AlIn₃N₄ (P4̄3m) was studied in SCAN+rVV10, where its ΔE_mix vs. F4̄3m AlN and F4̄3m InN equals 36.03 meV atom⁻¹.
Al₃InN₄ (P4̄3m) was studied in revM06 (remark: doubtful: it includes the strain energy of another functional's geometry), where its ΔE_mix vs. F4̄3m AlN and F4̄3m InN equals 63.22 meV atom⁻¹.
AlInN₂ (P4̄m2) was studied in RPA@r2SCAN, where its ΔE_mix vs. F4̄3m AlN and F4̄3m InN equals 59.75 meV atom⁻¹.